Calculated properties

* I transfer from adsorbed MoI₄ to the Mo/Si-terminated tetragonal MoSi₂(110) surface to give MoI₃* and I*: rev-vdW-DF2 (remark: the saddle has no imaginary mode on a rigid slab) d(Mo–I) at the transition state for the bond being cleaved 4.63 Å, Bader charge on the adsorbate in the transition state (net) -1.03 e, ZPE difference between transition state and initial state -0.01 eV